Task: estimate the HSE06 result for the (110) surface plane of tetragonal Al$_{4}$MnPd$_{3}$ (space group P4/mmm) (4.2 Å thick).
Answer: density of states N(E) averaged over approximately E$_{F}$ ± 0.2 eV 0.276 states/eV per atom, spin polarization near the Fermi level -15.24 % and largest local spin magnetic moment μ$_{spin}$ 4.027 Bohr magnetons

Q: What does r2SCAN give for the (101) surface plane of gamma-As$_{2}$Rh$_{2}$Sr (7.6 Å thick)?
A: The density of states N(E) averaged over approximately E$_{F}$ ± 0.2 eV is 0.291 states/eV per atom.

Task: estimate the PBEsol+SOC result for the (100) surface plane of monoclinic AlFeNi$_{4}$ (space group C2/m) (3.8 Å thick).
Answer: density of states N(E) averaged over approximately E$_{F}$ ± 0.2 eV 0.988 states/eV per atom, largest local spin magnetic moment μ$_{spin}$ 2.658 Bohr magnetons and maximum magnitude of the site-projected orbital moment 0.057 Bohr magnetons

Task: estimate the r2SCAN result for the (101) surface plane of tetragonal Au$_{4}$Ti (space group I4/m) (10.1 Å thick).
Answer: density of states N(E) averaged over approximately E$_{F}$ ± 0.2 eV 0.577 states/eV per atom

Task: estimate the HSE06 result for tetragonal Fe$_{2}$GaNi (space group I4/mmm).
Answer: density of states N(E) averaged over approximately E$_{F}$ ± 0.2 eV 0.301 states/eV per atom, spin polarization near the Fermi level -25.72 % and largest local spin magnetic moment μ$_{spin}$ 3.056 Bohr magnetons

Task: estimate the r2SCAN result for the (100) surface of Ni3Sn2Sb (space group Cmcm) (17.7 Å film).
Answer: density of states N(E) averaged over approximately E$_{F}$ ± 0.2 eV 0.520 states/eV per atom

Q: What does r2SCAN give for TiCu2Al (space group P63/mmc)?
A: The density of states N(E) averaged over approximately E$_{F}$ ± 0.2 eV is 0.402 states/eV per atom.

Q: What does BEEF-vdW give for the (110) surface plane of tetragonal InNb$_{2}$Ru$_{3}$ (space group P4/mmm) (6.7 Å thick)?
A: The density of states N(E) averaged over approximately E$_{F}$ ± 0.2 eV is 0.659 states/eV per atom.

Q: What does HSE06 give for the (100) surface plane of orthorhombic In$_{3}$Ru (space group Pnma) (7.3 Å thick)?
A: The density of states N(E) averaged over approximately E$_{F}$ ± 0.2 eV is 0.321 states/eV per atom.

Task: estimate the r2SCAN result for the (10$\bar{1}$0) surface plane of hexagonal AlLa$_{6}$Te$_{2}$ (space group P$\bar{6}$2m) (22.4 Å thick).
Answer: density of states N(E) averaged over approximately E$_{F}$ ± 0.2 eV 1.248 states/eV per atom

Q: What does PBEsol give for a (110)-cut slab of Al$_{2}$CoIr (approximately 10 Å thick, with Cu on the outermost Al sites)?
A: The density of states N(E) averaged over approximately E$_{F}$ ± 0.2 eV is 0.634 states/eV per atom, the spin polarization near the Fermi level is -17.37 % and the largest local spin magnetic moment μ$_{spin}$ is 0.776 Bohr magnetons.

Q: What does optB88-vdW give for a (0001) film of Mg4PdZn2 (about 7 Å thick (on the ordered crystal's own axes))?
A: The density of states N(E) averaged over approximately E$_{F}$ ± 0.2 eV is 0.448 states/eV per atom.

Q: What does rev-vdW-DF2 give for the (110) surface of La5As4Bi (space group I4/mmm) (6.2 Å film)?
A: The density of states N(E) averaged over approximately E$_{F}$ ± 0.2 eV is 0.071 states/eV per atom.

Q: What does r2SCAN+D3(BJ)-ATM give for the (001) surface plane of tetragonal AuCu (space group I4$_{1}$/amd) (12.0 Å thick) (remark: doubtful)?
A: The density of states N(E) averaged over approximately E$_{F}$ ± 0.2 eV is 0.338 states/eV per atom.

Task: estimate the BLYP result for the (11$\bar{2}$0) surface plane of rhombohedral CsF$_{6}$Pt (space group R$\bar{3}$m) (12.0 Å thick).
Answer: density of states N(E) averaged over approximately E$_{F}$ ± 0.2 eV 1.723 states/eV per atom

Task: estimate the PBEsol result for the (110) surface of B2 PtAl (space group Pm-3m) (4.3 Å film).
Answer: density of states N(E) averaged over approximately E$_{F}$ ± 0.2 eV 0.590 states/eV per atom